Simulation summary

Si₃₂C₁₆O₄₈H₃₂ model of organosilicate glass (SiCOH) in which one bridge in four is CH₂, reaction Si-C + HCl → Si-Cl + H-C of one molecule with one Si-C bond, one site picked for a low-lying product, d(Si–C) = 1.9 Å, attacked Si bound to 1 O + 3 C, leaving C to 2 H + 2 Si, ∠Si–C–X = 108°, 109°, 117°
functional: rev-vdW-DF2 on r²SCAN+rVV10 geometries
remark: the same calculation in r2SCAN+rVV10 missed its lab check on reaction energies; the glass is a bond-switching model
reaction energy (from the free gas and the empty glass, negative if favourable): -1.01 eV

reaction MoO₂Br₂* + Si* → MoO₂Br* + SiBr* on the Mo(321) surface
functional: optB88-vdW//rev-vdW-DF2
remark: this method puts whole depositions too far uphill
reaction energy (each species adsorbed separately): 1.51 eV

dissociation of adsorbed SiH₂CH₃ to adsorbed CH₃ and SiH₂ on Si-terminated TiSi(210) (lattice constants b < c < a)
functional: r²SCAN+rVV10//rev-vdW-DF2
remark: not checked against measurements
reaction energy (each species adsorbed separately): 0.67 eV

clean GaAs(111)B-2×2, reaction Ga(CH3)3(g) → Ga(CH3)2* + CH3* (dissociative adsorption) at two atoms of one trimer (bare As and bare As), 1.66 nm² cell
functional: HSE06-D3(BJ)//r²SCAN+rVV10
remark: not checked against measurements; other bonds change too
reaction energy (from the separated reactants to the product): -0.02 eV

reaction Ni(dmap)2* + H* → Ni(dmap)* + Hdmap* on Ni(111), Hdmap: 1-dimethylamino-2-propanol, dmap: 1-dimethylamino-2-propoxide
functional: optB88-vdW//rev-vdW-DF2
remark: this method puts whole depositions too far uphill
reaction energy (each species adsorbed separately): 0.41 eV

CH₃C* → CH₃* + C* on Pt(111)
functional: optB88-vdW//rev-vdW-DF2
remark: not checked against measurements
reaction energy (each species adsorbed separately): 0.91 eV

*Ir(CH₂CHCH₂) → *Ir + *CH₂CHCH₂ on Ir(211)
functional: RPBE//rev-vdW-DF2
remark: this method puts whole depositions too far uphill
reaction energy (each species adsorbed separately): -0.12 eV

elementary step Al(N(CH₃)₂)2* + CoCl₂* → Al(N(CH₃)₂)2Cl* + CoCl* on CoAl(110) with mixed Al/Co termination
functional: RPBE//rev-vdW-DF2
remark: this method puts whole depositions too far uphill; the program warned about an electronic state
reaction energy (each species adsorbed separately): -0.90 eV

H-passivated Si₀.₂₅Ge₀.₇₅(001) with a 2×1 reconstruction, reaction H* + H* → H2(g) (recombinative desorption) at the two atoms of one dimer (Si-H and Si-H), periodic surface cell, 2.51 nm²
functional: RPBE//r²SCAN+rVV10
remark: not checked against measurements; one random arrangement of the alloy
reaction energy (to the separated products): 1.74 eV
reaction energy (to the adsorbed products, before desorption): 1.75 eV
desorption energy of the gaseous product: -0.01 eV

hydroxylated wurtzite ZnO(0001) surface with a bridging OH density of 5.6 nm⁻², reaction O-H* + O-Sn(NMe2)3* → (O)2Sn(NMe2)2* + HNMe2 (later ligand exchange; following O-H* + Sn(NMe2)4 → O-Sn(NMe2)3* + HNMe2; the grafted Sn is bonded to one O and one OH of the surface), periodic surface cell, 1.08 nm²
functional: HSE06-D3(BJ)//r²SCAN+rVV10
remark: not checked against measurements; the polar slab has an unscreened field
reaction energy (to the separated products): 0.48 eV
reaction energy (to the adsorbed products, before desorption): -0.32 eV
desorption energy of the gaseous product: 0.81 eV

amorphous HfO2 with 6.7 OH per nm², reaction O-H* + HfCpCl3 → O-Hf(C5H5)Cl2* + HCl (HfCpCl3 = trichloro(cyclopentadienyl)hafnium) at a full inhibitor layer of bis(dimethylamino)dimethylsilane (bound by SiMe2(NMe2)2 + H* → SiC4H12N* + C2H7N; 1.7 per nm²), less one molecule per cell,, 1.19 nm² cell
functional: ωB97M-V//r²SCAN+rVV10
remark: not checked against measurements; one patch of a glass that a learned potential made; the separated products may be too high
reaction energy (from the separated reactants to the separated products): -0.75 eV

loss of the N(CH₃)₂ ligand from Mo(N(CH₃)₂)* to give Mo* + N(CH₃)₂* on the Si termination of Mo₅Si₃(110)
functional: r²SCAN+rVV10//rev-vdW-DF2
remark: this method puts whole depositions too far uphill
reaction energy (each species adsorbed separately): 0.41 eV

reaction TiCpCl* → TiCl* + (Cp)* on Si-terminated C49-TiSi2(021) (axes a < c < b)
functional: optB88-vdW//rev-vdW-DF2
remark: this method puts whole depositions too far uphill; the surface itself rearranges
reaction energy (each species adsorbed separately): 1.06 eV

CH₃CCHCCH(ads) → CH₂CCHCCH(ads) + H(ads) on IrAl(110) with mixed Al/Ir termination
functional: rev-vdW-DF2
remark: not checked against measurements
reaction energy (each species adsorbed separately): 0.08 eV

reaction Ti(CH3)Cp2* → TiCp2* + CH3* on Al-terminated Al3Ti(110)
functional: rev-vdW-DF2
remark: this method puts whole depositions too far uphill; a bond is so stretched that an adsorbate may be little more than its pieces
reaction energy (each species adsorbed separately): 0.22 eV

chlorine abstraction from adsorbed Al(N(CH₃)₂)2Cl by the aluminum/rhodium-terminated (110) face of RhAl to leave Al(N(CH₃)₂)2 and Cl on the surface
functional: RPBE//rev-vdW-DF2
remark: this method puts whole depositions too far uphill
reaction energy (each species adsorbed separately): 0.23 eV